Computed values

- InGaZnO4 (space group P2/m), interstitial F next to interstitial F, Ga and Zn ordered in rows, charge -1, spin 1/2, about Cs symmetry, nucleus: In with 6 O at 2.14 to 2.24 Å, 3.12 Å from the atom with the most spin: DD-PBE0 on HSE06 geometries (remark: this charge is never the stable one; the sign means little, as η is near 1) ¹¹⁵In nuclear quadrupole coupling constant 170 MHz
- bixbyite In2O3, In monovacancy, charge +2, spin 3/2, on the In site with 6 O at a mean 2.19 Å, about C2 symmetry, nucleus: In with 6 O at 2.12 to 2.47 Å, 4.16 Å from the atom with the most spin, mean of 2 alike: PBEsol on HSE06 geometries (remark: a lower, rearranged state exists; the state is in doubt; the ground state is unsure; not a gapped ground state in this method) ¹¹⁵In nuclear quadrupole coupling constant 201 MHz, Voronoi atomic spin population ρ 0.000 electrons